Calculated properties

MnFe5Se6 (P-3m1), In substituting for Fe (site 2 of 3), 20% In | vdW-DF-C09 | density of electronic states g(E) within roughly 0.4 eV on either side of the Fermi level 0.886 states/eV per atom | spin polarization around the Fermi energy -11.37 % | total spin magnetic moment of the cell 5.206 μ_B | maximum local spin moment 3.140 μ_B
Zr3TiN4 (P4/mmm), P substituting for N (next to 1 Ti and 5 Zr), 1 in 16 | DFT-r2SCAN | density of electronic states g(E) within roughly 0.4 eV on either side of the Fermi level 0.387 states/eV per atom
WTi3O8 (Cmmm) | DFT-r2SCAN (remark: doubtful) | density of electronic states g(E) within roughly 0.4 eV on either side of the Fermi level 0.390 states/eV per atom | spin polarization around the Fermi energy 59.83 %
α-AgF2 | PBE+D3 | density of electronic states g(E) within roughly 0.4 eV on either side of the Fermi level 0.595 states/eV per atom
TiZrCN (R3m, no. 160), substitutional B impurity at the N site (B_N) (next to 6 Ti), 25% B | DFT-r2SCAN | density of electronic states g(E) within roughly 0.4 eV on either side of the Fermi level 0.271 states/eV per atom
LiHf2Rh4In (R-3m), neutral Hf-on-Li antisite, 32-atom cell | DFT-PBE (remark: doubtful) | density of electronic states g(E) within roughly 0.4 eV on either side of the Fermi level 0.430 states/eV per atom
TaNbP2 (Cm, no. 8), substitutional W impurity at the Nb site (W_Nb) (site 1 of 3), 1 in 9 | revPBE | density of electronic states g(E) within roughly 0.4 eV on either side of the Fermi level 0.230 states/eV per atom
Ba2CaTa3O9 (P-3m1, no. 164) | DFT-PBEsol | density of electronic states g(E) within roughly 0.4 eV on either side of the Fermi level 0.228 states/eV per atom | excess enthalpy over a mechanical mixture of Pm-3m BaTaO3 and Pm-3m CaTaO3 4.939 meV/atom
HfZr3N4 (C2/m, no. 12), neutral vacant Zr site (Va_Zr) (site 1 of 3), 32-atom cell | DFT (LDA) | density of electronic states g(E) within roughly 0.4 eV on either side of the Fermi level 0.248 states/eV per atom
Sn2Si4C5Ge (Cm, no. 8) | DFT-PBEsol | density of electronic states g(E) within roughly 0.4 eV on either side of the Fermi level 0.109 states/eV per atom
TiCoGe (P-62m, no. 189) | DFT-PBEsol | density of electronic states g(E) within roughly 0.4 eV on either side of the Fermi level 0.817 states/eV per atom | spin polarization around the Fermi energy 3.59 % | maximum local spin moment 0.244 μ_B
IrRu2Fe6Ni3 (Cmmm, no. 65) | DFT-PBEsol (remark: doubtful: the average over energy may be far from the value at the Fermi level itself, and can even change the other way) | density of electronic states g(E) within roughly 0.4 eV on either side of the Fermi level 1.313 states/eV per atom | spin polarization around the Fermi energy -6.52 %
Ta2NbC3 (P-3m1, no. 164), neutral vacant Nb site (Va_Nb), 24-atom cell | DFT-r2SCAN | density of electronic states g(E) within roughly 0.4 eV on either side of the Fermi level 0.264 states/eV per atom
V5B2Si (I4/mcm, no. 140), substitutional C impurity at the B site (C_B), 12.5% C | DFT-r2SCAN | density of electronic states g(E) within roughly 0.4 eV on either side of the Fermi level 0.370 states/eV per atom
Ti2TaNbRu4 (P4/mmm, no. 123) | DFT-r2SCAN | density of electronic states g(E) within roughly 0.4 eV on either side of the Fermi level 0.763 states/eV per atom
NbWS3Se (P3m1, no. 156), neutral Se-on-S antisite (Se_S) (site 1 of 3), 24-atom cell | DFT-r2SCAN (remark: doubtful) | density of electronic states g(E) within roughly 0.4 eV on either side of the Fermi level 0.376 states/eV per atom